1. gaseous Ti(C12H24N3)2Cl2 (C12H24N3 has SMILES CC(C)N=C([N-]C(C)C)N1CCCCC1), from the crystal with space group P-1, 2 formula units per primitive cell: r2SCAN on an unrelaxed geometry taken from a crystal energy of the S = 1 state relative to the S = 0 state 225 kJ/mol
2. a-Si$_{3}$N$_{4}$ with 4.3 NH$_{2}$/nm² and 4.3 NH/nm², etch step (*N)3Si(NH2) + HF(g) + H2O(g) → (*N)3SiF + H2O(g) + NH3(g) (HF replacing NH2, with H2O as the proton's relay), at the Si that starts bonded to N at 1.73, N at 1.73, N at 1.79 and N at 1.79 Å, whose 1.73 Å bond breaks, 1.16 nm² cell: HSE06-D3(BJ)//r2SCAN+rVV10 (remark: r2SCAN+rVV10 missed its lab check on barriers; a higher saddle may lie on the way; its edge-sharing tetrahedra may be unusually reactive; one patch of a glass that a learned potential made; one site of one small amorphous model; the saddle covers only a later part of the step; the surface is metastable, as it has a lower form) activation barrier (from the adsorbed state) 1.27 eV, transition-state energy (relative to the separated reactants) -0.42 eV
3. amorphous indium gallium zinc oxide with an atomic ratio of In:Ga:Zn = 1:3:6, O atom (of those within 4 Å) whose 1s level changes most at an O vacancy (charge +2): HSE06 on r2SCAN geometries (remark: such values missed their lab check; a learned potential made the glass; some sites aren't minima in HSE06; some sites include a lasting rearrangement of the glass) size of the quadrupole coupling C_Q of ¹⁷O (mean over 17 sites) 3.97 MHz, size of the quadrupole coupling C_Q of ¹⁷O (lowest of 17 sites) 1.57 MHz, size of the quadrupole coupling C_Q of ¹⁷O (highest of 17 sites) 6.48 MHz, scatter (1σ) of the size of the quadrupole coupling C_Q of ¹⁷O (over 17 sites) 1.44 MHz, size of the quadrupole coupling C_Q of ¹⁷O (mean over the 3 sites where it's bonded to 2 Ga and 1 Zn) 5.11 MHz, size of the quadrupole coupling C_Q of ¹⁷O (mean over the 3 sites where it's bonded to 1 In, 1 Ga and 1 Zn) 5.22 MHz
4. OH-terminated a-WO$_{3}$ (4.1 OH/nm²) as a model for tungsten native oxide, reaction [C2H3O2]* + Ru(tmm)(CO)3 → [C2H3O2]Ru(tmm)(CO)2* + CO (Ru(tmm)(CO)3 = tricarbonyl(trimethylenemethane)ruthenium) at a full inhibitor layer of acetic acid (bound by AcOH + OH* → C2H3O2* + H2O; 3.4 per nm²), less one molecule per cell,, 1.46 nm² cell: r2SCAN+rVV10 (remark: not checked against measurements; one patch of a glass that a learned potential made) reaction energy (from the separated reactants to the adsorbed products) 0.72 eV, reaction energy (from the separated reactants to the separated products) 1.00 eV
5. Cl on O's site in amorphous In-Ga oxide (In:Ga = 1:1), charge -1, as a chloride ion, with two electrons trapped near it, with Cl bonded to In at 2.44 Å, Ga at 2.48 Å, Ga at 2.51 Å, In at 2.85 Å: DFT (r2SCAN) (remark: a learned potential made the glass; in a larger cell the conduction band may take its electrons) highest harmonic wavenumber of the defect's atoms, with the host held 298 cm-1, Bader charge of that Cl -0.66 e
6. freestanding Hf$_{0.5}$Zr$_{0.5}$O$_{2}$ membrane with (100) faces and 6 cation layers, derived from the monoclinic P21/c polymorph, Hf and Zr in alternate planes, with 1 × (O added as a peroxide) on each face per 27 Å² cell: r2SCAN+rVV10 (remark: not checked against measurements; the k-mesh can miss a band edge) electron affinity (from the bulk band edge, face with the higher vacuum level) 4.61 eV, electron affinity (from the bulk band edge, face with the lower vacuum level) 3.68 eV
7. amorphous Ga-Zn oxide (Ga:Zn = 1:2), O atom (neighbours Zn at 1.95 Å (which has 4 O), Zn at 1.97 Å (5 O), Zn at 1.98 Å (4 O); H at 2.20 Å; 2.2 Å from the defect) with the most spin in its sphere at interstitial H (charge 0; as H on metal; nearest metals Zn at 1.6 Å, Zn at 1.7 Å, Ga at 2.6 Å, Zn at 2.7 Å and Zn at 2.9 Å): HSE06 on r2SCAN geometries (remark: a learned potential made the glass; the structure isn't a minimum in HSE06; this form is never the stable one in HSE06) isotropic ¹⁷O hyperfine coupling -49.0 MHz, principal ¹⁷O hyperfine value (smallest in size) 1.0 MHz, principal ¹⁷O hyperfine value (middle in size) 2.0 MHz, principal ¹⁷O hyperfine value (largest in size) -150 MHz
8. elemental silver [Fm$\bar{3}$m, cubic], Sn substituting for Ag at an intrinsic stacking fault (ISF) on (111): r2SCAN (VASP) (remark: this method missed its lab check) change in the fault energy per 1% of sites (estimated for a dilute random solution) -1.8 mJ/m²
9. CH$_{3}$-terminated α-cristobalite SiO$_{2}$(101) (4.9 Si-CH$_{3}$/nm²), surface Si atom (bonded to 3 O, and to C of the adsorbate; 2.3 Å below the adsorbate-free surface's top heavy atom) beside reacted CO (turned into C2H3O (with CH3 from the slab, on Si)), coverage 0.61 per nm²: PBEsol ΔSCF on r2SCAN+rVV10 geometries (remark: its lab check passed, but had no case like this; other products may be lower) core-level Si 2p3/2 binding energy (from the vacuum level of the adsorbate-free surface, calibrated to one measured line) 106.90 eV, core-level Si 2p3/2 binding-energy shift (relative to the substrate's own line) -0.32 eV
10. bare TiN(100), O atom (bonded to C and Hf, and to Ti of the surface; one of 4 alike) of intact adsorbed Hf(OMe)4, coverage 0.86 per nm²: RPBE ΔSCF on r2SCAN+rVV10 geometries (remark: its lab check passed, but had no case like this; the hole is probably overscreened in this small cell) core-level O 1s binding energy (from the Fermi level, calibrated to one measured line) 532.37 eV
11. gas-phase reaction Si(NH2)3(NMe2) → Si(NH2)2(NMe2) + NH2: ωB97M-V//PBE0-D3(BJ) (remark: not checked against measurements) bond dissociation enthalpy at 298 K 478.1 kJ/mol, Gibbs energy of reaction at 298 K and 1 bar 422 kJ/mol, Gibbs energy of reaction at 500 K and 1 bar 384 kJ/mol, Gibbs energy of reaction at 700 K and 1 bar 348 kJ/mol
12. amorphous In-Ga-Zn oxide (In:Ga:Zn = 1:3:2), Ga atom (bonded to 4 O; 3.42 Å from the defect) at an O vacancy (charge +2; the missing O was bonded to 3 Ga; nearest metals Ga at 1.7 Å, Ga at 1.9 Å, Zn at 3.1 Å, Zn at 3.3 Å and Ga at 3.4 Å): DFT (r2SCAN) (remark: not checked against measurements; a learned potential made the glass; includes a lasting rearrangement of the glass; without the cell's charged background, about 0.2 eV higher per unit of positive charge; with the core hole its sign may differ) initial-state Ga 1s binding-energy shift (relative to its element's mean in the defect-free film) -0.27 eV, initial-state Ga 1s binding-energy shift (relative to the same atom without the defect) -0.33 eV
13. hydrogen-passivated Si(100)-2×1 surface with a single H on every dimer atom, C atom (in C10H10Ni; bonded to H, 2 C and Ni; one of 8 alike) of reacted NiCp2 (inserted into a surface Si-Si bond), coverage 0.85 per nm²: r2SCAN+rVV10 (remark: other products may be lower) bond length C-H 1.08 Å, shortest bond length C-C 1.42 Å, longest bond length C-C 1.44 Å, bond length C-Ni 2.07 Å, height above the adsorbate-free surface's top heavy atom 5.6 Å
14. amorphous indium zinc oxide with an atomic In:Zn ratio of 1:2, Zn atom (bonded to 4 O at 1.96 to 1.99 Å) (the higher in coupling of 2 such), defect-free, quenched sample 1: r2SCAN with semicore states (remark: such values missed their lab check; a learned potential made the glass) quadrupole coupling C_Q of ⁶⁷Zn 18.4 MHz
15. gas-phase dissociation Cu(acac)(NH3)⁻ (in loosely held pieces) → Cu(acac)⁻ + NH3, acac: acetylacetonato: ωB97M-V//ωB97X-D3(BJ) (remark: not checked against measurements; the ion is at best metastable; a dipole-bound anion wouldn't show in this basis) dissociation energy at 0 K 0.27 eV
16. a-InGaZnO$_{4}$, O atom (bonded to 3 Ga; 2.81 Å from the defect) at interstitial H (charge -1; as H on metal; nearest metals Ga at 1.6 Å, Zn at 1.8 Å, Ga at 2.9 Å, In at 3.0 Å and Ga at 3.2 Å): LAK on r2SCAN geometries (remark: such values missed their lab check; a learned potential made the glass; usually not the lowest form at this charge) quadrupole coupling C_Q of ¹⁷O 4.04 MHz
17. bare NiAl(110) surface, N atom (bonded to 2 C and Sn, and to Al of the surface; N-C 1.47 Å, N-Sn 2.45 Å, N-surface Al 1.98 Å; one of 2 alike) of intact adsorbed Sn(NMe2)4, coverage 1.08 per nm²: PBEsol ΔSCF on r2SCAN+rVV10 geometries (remark: its lab check passed, but had no case like this; partly dissociated, with a bond stretched by over 18%) core-level N 1s binding energy (from the Fermi level, calibrated to one measured line) 398.07 eV
18. Mo(110)-(2×1)-O (0.5 ML, threefold hollow sites), reaction Mo(CO)6 → Mo(CO)5* + CO*, 1.12 nm² cell, gas at 10 Pa: transition-state theory on rev-vdW-DF2//r2SCAN+rVV10 (remark: this method missed its lab check on sticking probabilities; no saddle was found; the product can fall back, so it assumes a further step that takes 1 s) log10 of the net rate per site in s⁻¹, ignoring competing reactions (150 °C) -5.9, log10 of the net rate per site in s⁻¹, ignoring competing reactions (250 °C) -7.8, log10 of the net rate per site in s⁻¹, ignoring competing reactions (350 °C) -9.0, log10 of the net rate per site in s⁻¹, ignoring competing reactions (450 °C) -9.8
19. added oxygen atom in amorphous TaC, in one cell, at the highest saddle of the easiest endless path, with nearby atoms Ta 1.95, Ta 1.96, Ta 1.99 Å away, without zero-point energy: RPBE on rescaled r2SCAN geometries (remark: not checked against measurements; the glass itself settled at a site, which makes this unsure; a most stable site has a host atom moved to another place, and a lower one may have been missed; for H in metallic glasses such barriers are mostly above the measured ones; a learned potential made the glass) activation energy of diffusion 3.20 eV
20. the gas-phase reaction AlMe2(OMe) → AlHMe2 + HCHO: PBE0-D3(BJ) magnitude of the transition state's imaginary frequency 324 cm-1, C-H distance in the transition state (breaking bond) 2.317 Å, Al-O distance in the transition state (breaking bond) 2.044 Å, Al-H distance in the transition state (forming bond) 1.645 Å
21. Cu–Pb pair (neutral atoms, isolated), lowest electronic state found, relative to the separate atoms: scalar-relativistic LDA (remark: not checked against measurements; lacks spin-orbit coupling, which matters here) interaction energy (1 Å apart) 195.3 eV, interaction energy (1.1 Å apart) 122.5 eV, interaction energy (1.2 Å apart) 76.30 eV, interaction energy (1.3 Å apart) 47.52 eV, interaction energy (1.4 Å apart) 29.43 eV, interaction energy (1.5 Å apart) 17.90 eV
22. reaction Rh(C2H4)2(Cp)* → Rh(C2H4)(Cp)* + C2H4* on Rh(111) precovered with 1.3 (Cp) per nm², 1.57 nm² cell: RPBE//rev-vdW-DF2 (remark: any barrier to entering the layer is left out) energy of the transition state relative to the gas-phase reactant 1.54 eV
23. the gas-phase dissociation FeCpH(CO)2⁺ → FeCpH(CO) + CO⁺: ωB97M-V//ωB97X-D3(BJ) (remark: not checked against measurements; the double hybrid and the other functionals disagree) dissociation energy at 0 K 8.31 eV
24. gas-phase EI fragmentation pathway AlHI + e⁻ → AlI + H⁺ + 2e⁻: CCSD(T)//ωB97X-D3(BJ) (remark: not checked against measurements) thermochemical threshold energy at 0 K 15.15 eV
25. amorphous Al$_{2}$O$_{3}$ with 7.2 OH/nm², reaction O-H* + Mo(MeCp)(CO)2(NO) → O-Mo(CO)2(NO)* + MeCpH (Mo(MeCp)(CO)2(NO) = dicarbonyl(methylcyclopentadienyl)(nitrosyl)molybdenum) at a full inhibitor layer of acetylacetone (enol) (bound by Hacac + OH* → C5H7O2* + H2O; 3.6 per nm²), 1.11 nm² cell: r2SCAN+rVV10 (remark: not checked against measurements; a surface atom is drawn up, over an unknown barrier; one patch of a glass that a learned potential made; the slab has a lower form) reaction energy (from the separated reactants to the adsorbed products) 1.96 eV, reaction energy (from the separated reactants to the separated products) 1.72 eV
26. cubic aluminium phosphide, phosphorus-site antimony, neutral: HSE06 (partly with r2SCAN force constants) + T-matrix and Boltzmann transport (remark: the same calculation in r2SCAN missed its lab check) lattice thermal conductivity at 300 K (1e17 defects/cm³) 105 W/(m K), lattice thermal conductivity at 300 K (1e18 defects/cm³) 101 W/(m K), lattice thermal conductivity at 300 K (1e19 defects/cm³) 82.2 W/(m K), lattice thermal conductivity at 300 K (1e20 defects/cm³) 45.3 W/(m K), lattice thermal conductivity at 300 K (1e21 defects/cm³) 15.4 W/(m K)
27. Cl–Ta pair (neutral atoms, isolated), lowest electronic state found, spin-unrestricted: scalar-relativistic CCSD(T) (remark: unlike r2SCAN's) net number of unpaired spins (0.7 Å apart) 0.00, net number of unpaired spins (1.2 Å apart) 2, net number of unpaired spins (1.3 Å apart) 2, net number of unpaired spins (1.4 Å apart) 2, net number of unpaired spins (1.5 Å apart) 2, net number of unpaired spins (1.6 Å apart) 2
28. Sc at the hcp Ru Σ7 (21$\bar{3}$0)[0001] symmetric tilt GB, one solute atom per 0.61 nm²: RPBE (remark: only its sign in r2SCAN was checked against measurements; the host has moments that may be an artifact) Rice-Wang change in the work of separation per solute atom (negative if embrittling) (solute at its most stable site on either fracture surface) -0.17 eV
29. clean (111) surface of copper, reaction SiH2I2 → SiHI2* + H* at a full inhibitor layer of butanethiol (bound by BuSH → C4H9S* + ½ H2; 6.1 per nm²), 1.48 nm² cell: r2SCAN+rVV10 (remark: an unconfirmed saddle; other bonds change too; the inhibitors move aside, over an unknown barrier) reacting Si-H distance at the transition state 1.73 Å, reacting H-Cu distance at the transition state 2.34 Å
30. the gas-phase protolysis ZrCl4 + HI → ZrCl3I + HCl: ωB97X-D3(BJ) reaction entropy at 298 K and 1 bar 7.2 J/(mol K), zero-point contribution to the reaction enthalpy 2.2 kJ/mol
31. Al+Ta co-substituted ZrO$_{2}$ with the tetragonal P42/nmc structure (cation-site fractions: 6.25% Al, 6.25% Ta), stress-free, one quasi-random Zr28Al2Ta2O64 cell: r2SCAN+rVV10 (remark: the tetragonal cell is distorted, and is tetragonal only on average) density 6.182 g/cm³
32. rock-salt MgO supercell with 4 of its 16 Mg atoms replaced by Be, one quasi-random cell, (001) film at 0% biaxial strain, space group P1, pseudocubic axes a ≤ b: DFT (LDA) (remark: the same calculation in r2SCAN+rVV10 missed its lab check; r2SCAN+rVV10 missed a lab check of how strain shifts anatase's soft mode) soft-mode frequency along a 387 cm-1, soft-mode frequency along b 387 cm-1, soft-mode frequency along c 397 cm-1, soft-mode share of the ionic permittivity along a 0.18, soft-mode share of the ionic permittivity along b 0.10, soft-mode share of the ionic permittivity along c 0.08